DFT results

r²SCAN run on antipolar orthorhombic (Pbca) ZrO2 with Ca on 3.12% of the cation sites and Nb on 6.25% of the cation sites, stress-free, one quasi-random Zr29Nb2CaO64 cell (remark: not checked against measurements) finished: shortest pseudocubic lattice parameter = 5.041 angstrom, intermediate pseudo-cubic cell parameter = 5.099 angstrom, long-axis lattice parameter of the pseudocubic cell = 5.267 angstrom